With LDA, we obtain for Ba2ZrTiO6 [Fm-3m] (-1.5% uniaxial strain along [110], other dimensions held) an electron effective mass of 0.55 m_e.